At the r2SCAN-L level, Bi$_2$Ga$_3$SbSe$_6$Te$_3$ (space group P31m, trigonal) (remark: doubtful: it includes the strain energy of another functional's geometry) shows a mixing energy relative to GaSbSe$_2$Te and GaBiSe$_2$Te in the P3m1 structure of -3.058 meV/atom.